Computed values

crystal	case	method	remark	interfacial Sc–V contact density (Sc in the film, V in the electrode) [per nm²]	min. contact length (film Sc to electrode V) [Å]	average contact length d_avg from scandium in the film to vanadium in the electrode [Å]
parallel-plate capacitor of wurtzite-type Al0.75Sc0.25N(0001) with both V(110) plates grounded	8 cation planes thick, ordered alloy with zigzag chains of the rarer cation, bcc V strained to fit the film, single domain, at the interface that the polarization points away from	r2SCAN+rVV10	not checked against measurements; the electrode is strained by up to 5.3%; an interface reacted	13.9	2.59	3.19